Simulation summary

DFT (PBEsol) run on HfTi4N5 (I4/m), (001) surface, 8.7 Å film finished: work function φ = 2.65 eV